First-principles data

F2H4NiO2 in #12 by rev-vdW-DF2 → V/N 8.1 Å³/atom